DFT results

| Compound | Symmetry | System | Theory | Maximum first-shell bond length around selenium [angstrom] | Lattice strain Δd/d0 of the (010) planes [%] |
|---|---|---|---|---|---|
| Sb4SeTe5 | P1 | -0.5% biaxial strain in the (010) plane | r²SCAN+D3(BJ) | 2.847 | 0.355 |